At the PBEsol on HSE06 geometries level, the indium vacancy next to the oxygen vacancy in bixbyite In₂O₃ (Ia-3, cubic) (charge 0, spin 1/2, on the In site with 6 O at a mean 2.19 Å, about C1 symmetry, nucleus: In with 6 O at 2.05 to 2.28 Å, 2.28 Å from the atom with the most spin) (remark: this charge is never the stable one; the sign means little, as η is near 1) shows an indium-115 quadrupole coupling constant eQV_zz/h of 175 MHz.
According to PBEsol on HSE06 geometries, aluminum at the gallium position next to the gallium vacancy in ZnGaInO₄ (P2/m, monoclinic) (Ga and Zn ordered in rows, charge -2, spin 1/2, about Cs symmetry, nucleus: In with 6 O at 2.16 to 2.24 Å, 3.08 Å from the atom with the most spin) has an indium-115 quadrupole coupling constant eQV_zz/h of 192 MHz and a Voronoi spin population of the atom of -0.001 electrons.